Calculated properties

With DD-PBE0 on HSE06 geometries, we obtain for Lu replacing Hf complexed with In replacing Hf in monoclinic HfO2 [P21/c, no. 14] (q = -1, S = 1/2, approximately C1 symmetry) (remark: this charge is never the stable one) a net spin on all the Hf atoms of -0.02 electrons, a net spin on all the In atoms of 0.00 electrons, a net spin on all the Lu atoms of 0.00 electrons and a net spin on all the O atoms of 1.02 electrons.